At the HSE06 level, the B-In pair (B_{Ga}–In_{Ga}) in wurtzite GaN (in its lowest form at each charge) (remark: a charge isn't stable at this strain; not checked against measurements) shows a defect level E(+1/0) − Ev, hydrostatic strain with ΔV/V₀ = -1.5% of -0.008 eV. At the HSE06 level, the Hf-N pair (Hf_{Al}–N_{O}) in α-Al2O3 in R-3c (in its lowest form at each charge) (remark: the supercell may bias an open shell's anisotropy; not checked against measurements) shows a defect level E(0/-1) − Ev, hydrostatic strain with ΔV/V₀ = -1.5% of 7.535 eV, a defect level E(0/-1) − Ev, hydrostatic strain with ΔV/V₀ = +1.5% of 7.430 eV, a (0/-1) charge transition level above the VBM at -2% biaxial strain in the (001) plane of 7.572 eV, a (0/-1) charge transition level above the VBM at +2% biaxial strain in the (001) plane of 7.127 eV, a (0/-1) charge transition level above the VBM at -1% strain under uniaxial stress along [100], most favorable defect orientation of 7.474 eV and a (0/-1) charge transition level above the VBM at +1% strain under uniaxial stress along [100], most favorable defect orientation of 7.401 eV. According to HSE06, the Sc-vacancy pair (Sc_{Hf}–V_{O}) in monoclinic HfO2 in P2_1/c (in its lowest form at each charge) (remark: the supercell may bias an open shell's anisotropy; its two charges lie on unlike sites or axes; not checked against measurements) has a defect level E(+1/0) − Ev, hydrostatic strain with ΔV/V₀ = -1.5% of 4.037 eV, a defect level E(+1/0) − Ev, hydrostatic strain with ΔV/V₀ = +1.5% of 4.068 eV, a (+1/0) charge transition level above the VBM at -2% biaxial strain in the (001) plane of 4.094 eV, a (+1/0) charge transition level above the VBM at +2% biaxial strain in the (001) plane of 4.061 eV, an ε(+1/0) − E_VBM under [100] uniaxial stress at -1% strain of 4.066 eV and an ε(+1/0) − E_VBM under [100] uniaxial stress at +1% strain of 4.026 eV.